compound	system	method	remark	forward activation barrier from the adsorbed reactant [eV]
the reaction chain-C6* → CCCC* + C2* on Mo(110)	chain-C6: a chain of bare carbon atoms	r2SCAN+rVV10//rev-vdW-DF2	the same calculation in rev-vdW-DF2 missed its lab check	0.68